First-principles data

formula  system  functional  remark  position of the +2/+1 level above the valence-band top of orthorhombic HfO₂ [eV]
O vacancy plus H close to the interface between orthorhombic-phase HfO₂(100) and amorphous SiO₂  located 0.7 Å inside the orthorhombic HfO₂ layer from interface 1  HISS  one site in one model; a metastable level in HSE06; the passivant doesn't stay bonded at the defect; its depth differs with its charge; the same calculation in HSE06 missed its lab check  2.37